Simulation summary

double perovskite Ba2MnMoO6 in No. 225
functional: HSE06
formation energy per atom: -2.50 eV/atom

BaZnOTe in P63mc
functional: HSE06
formation energy per atom: -1.77 eV/atom

Zr6Ru2Cu in No. 140, non-spin-polarized
functional: r2SCAN
formation energy per atom: -0.30 eV/atom

SrCa2SbN in No. 123
functional: r2SCAN
formation energy per atom: -1.22 eV/atom

barium yttrium oxide (BaY2O4) in No. 227
functional: r2SCAN
formation energy per atom: -3.56 eV/atom

CsAgPdCl6 in No. 216
functional: r2SCAN
formation energy per atom: -0.97 eV/atom

K2CoO3 in No. 12
functional: r2SCAN
formation energy per atom: -1.47 eV/atom

europium(II) orthophosphate (Eu3(PO4)2) in No. 166
functional: PBE
formation energy per atom: -2.42 eV/atom